Simulation summary

Mo diffusion along the Σ11 (113)[1-10] symmetric tilt grain boundary in fcc Rh
functional: r2SCAN
remark: this method missed its lab check
ΔE for moving the solute from its most stable bulk Rh site to the segregation site (negative = downhill): -0.01 eV

NH2- and NH-bearing amorphous Si3N4 in reconstructed form, with HF added at 3.4 per nm², recoil ejection of Si from the surface, kick along the outward normal to the Si atom and not to its ligands, which has 3 Si-N and 1 Si-F bonds to the surface or its ligands and lies 2.02 Å below the highest atom, 1.16 nm² cell at 0 K, one trajectory after a recoil of 19.0 eV
functional: r²SCAN molecular dynamics
remark: a learned potential made the glass
increase in potential energy at t = 112.81 fs: 13.33 eV
increase in potential energy at t = 135.27 fs: 14.22 eV

Ge(001)-2x1:H, reaction SiH4(g) + H* → SiH3* + H2(g) (exchange with a surface group; the molecule's Si atom gives one of its own H atoms to the leaving group, and takes the surface's) at a surface Sn atom next to Ge, in-plane supercell area 2.56 nm²
functional: RPBE//r²SCAN+rVV10
remark: not checked against measurements; a lower path may exist
ΔE‡ (from the adsorbed state): 2.20 eV
apparent activation energy (TS relative to the separated reactants): 2.36 eV
E_a,rev (from adsorbed products): 2.53 eV
overall energy barrier including desorption (largest rise from any state to a later one): 2.36 eV

monoclinic hafnia [P21/c, #14], substitutional Zr on the Hf site neighboring substitutional C on the O site, charge +1, spin 1/2, on the O site with 3 Hf at a mean 2.08 Å, about C1 symmetry, nucleus: O with 3 Hf at 2.04 to 2.10 Å, 2.75 Å from the atom with the most spin
functional: PBEsol on HSE06 geometries
Fermi contact hyperfine coupling a_iso of ¹⁷O: -9.47 MHz
anisotropic ¹⁷O hyperfine coupling constant b (A∥ = a + 2b): -4.89 MHz
electric quadrupole interaction constant eQV_zz/h of O-17: -0.67 MHz
N↑ − N↓ in the atom's Voronoi cell: 0.033 electrons